Calculated properties

[r²SCAN] rhombohedral YOF: band gap's slope at 300 K = -0.90 meV/K, band gap's zero point shift = -734 meV, band gap's shift at 300 K = -860 meV, band gap's change from 0 to 300 K = -126 meV, mean electronic permittivity = 3.20